When Te on O's site in monoclinic ZrO2 in P21/c (charge -1, spin 1/2, on the O site with 3 Zr at a mean 2.09 Å, about C1 symmetry, nucleus: Zr with 7 O at 2.04 to 2.39 Å and 1 Te at 3.41 Å, 4.12 Å from the atom with the most spin) is calculated with HSE, the ∫(ρ↑ − ρ↓) dV over the atom's Voronoi cell is 0.024 electrons, the atomic s spin population ρs (PAW sphere) is 0.002 electrons and the d-orbital spin population in the atom's PAW sphere is 0.017 electrons.

We ran r2SCAN on HSE06 geometries on calcium on the yttrium site adjacent to hafnium on the yttrium site in cubic yttrium(III) oxide in No. 206 (charge -1, spin 1/2, on the Y site with 6 O at a mean 2.28 Å and the Y site with 6 O at a mean 2.28 Å, about C1 symmetry, nucleus: Y with 6 O at 2.24 to 2.39 Å, 3.8 Å from the atom with the most spin) and found that its ∫(ρ↑ − ρ↓) dV over the atom's Voronoi cell is 0.125 electrons.

When an oxygen–silicon divacancy in zirconium orthosilicate in No. 141 (charge -1, spin 1/2, about C1 symmetry, nucleus: Si with 4 O at 1.62 to 1.63 Å, 5.49 Å from the atom with the most spin) is calculated with r2SCAN on HSE06 geometries (remark: this charge is never the stable one), the ∫(ρ↑ − ρ↓) dV over the atom's Voronoi cell is 0.000 electrons.

When manganese on the gallium site adjacent to scandium on the gallium site in wurtzite gallium(III) nitride in No. 186 (charge -1, spin 5/2, about Cs symmetry, nucleus: Mn with 4 N at 2.06 to 2.08 Å, part of the defect and with the most spin) is calculated with PBEsol on HSE06 geometries, the ∫(ρ↑ − ρ↓) dV over the atom's Voronoi cell is 4.314 electrons.

We ran HSE on phosphorus on the silicon site adjacent to titanium on the hafnium site in zircon-type hafnium orthosilicate (charge -1, spin 1, about Cs symmetry, nucleus: Hf with 8 O at 2.12 to 2.31 Å, 3.6 Å from the atom with the most spin) and found that its ∫(ρ↑ − ρ↓) dV over the atom's Voronoi cell is 0.006 electrons and its d-orbital spin population in the atom's PAW sphere is 0.006 electrons.

When beryllium on the gallium site adjacent to a missing arsenic atom in zincblende gallium(III) arsenide in No. 216 (charge +1, spin 1/2, about Cs symmetry, nucleus: Ga with 4 As at 2.45 to 2.48 Å, 4.04 Å from the atom with the most spin, mean of 2 alike) is calculated with HSE (remark: this charge is never the stable one), the ∫(ρ↑ − ρ↓) dV over the atom's Voronoi cell is 0.017 electrons, the atomic s spin population ρs (PAW sphere) is 0.004 electrons, the atomic p spin population ρp (PAW sphere) is 0.009 electrons and the d-orbital spin population in the atom's PAW sphere is 0.002 electrons.

When a tin-vacancy complex in cubic diamond (carbon) (charge +1, spin 1/2, about C2h symmetry, nucleus: Sn with 6 C at 2.09 to 2.10 Å, part of the defect, 2.09 Å from the atom with the most spin) is calculated with r2SCAN on HSE06 geometries, the ∫(ρ↑ − ρ↓) dV over the atom's Voronoi cell is 0.000 electrons.

When tin on the hafnium site adjacent to an oxygen interstitial in m-hafnium dioxide (charge +1, spin 1/2, about C1 symmetry, nucleus: Hf with 8 O at 2.09 to 2.27 Å, 2.16 Å from the atom with the most spin) is calculated with DD-PBE0 on HSE06 geometries, the ∫(ρ↑ − ρ↓) dV over the atom's Voronoi cell is -0.013 electrons.

When tin on the phosphorus site in cubic gallium(III) phosphide (charge 0, spin 1/2, about C1 symmetry, nucleus: P with 4 Ga at 2.34 to 2.37 Å, 3.94 Å from the atom with the most spin) is calculated with DD-PBE0 on HSE06 geometries, the ∫(ρ↑ − ρ↓) dV over the atom's Voronoi cell is 0.048 electrons.

We ran HSE on a phosphorus-on-indium antisite in zincblende indium(III) phosphide in No. 216 (charge +1, spin 1/2, about C3v symmetry, nucleus: In with 4 P at 2.55 to 2.57 Å, 2.57 Å from the atom with the most spin, mean of 3 alike) (remark: its structure isn't quite that of the measured centre) and found that its ∫(ρ↑ − ρ↓) dV over the atom's Voronoi cell is 0.018 electrons, its atomic p spin population ρp (PAW sphere) is 0.004 electrons and its d-orbital spin population in the atom's PAW sphere is 0.007 electrons.

When Co on Al's site in alpha-Al2O3 in R-3c (charge -1, spin 3/2, about C3 symmetry, nucleus: Co with 6 O at 1.97 to 2.14 Å, part of the defect and with the most spin) is calculated with DD-PBE0 on HSE06 geometries, the ∫(ρ↑ − ρ↓) dV over the atom's Voronoi cell is 2.737 electrons.

We ran r2SCAN on HSE06 geometries on iridium on the silicon site in 4H-carborundum (4H polytype, charge -1, spin 1, on the hexagonal site of Si, about Cs symmetry, nucleus: C with 4 Si at 1.87 to 1.89 Å, 4.77 Å from the atom with the most spin, mean of 2 alike) (remark: the ground state is unsure) and found that its ∫(ρ↑ − ρ↓) dV over the atom's Voronoi cell is 0.019 electrons.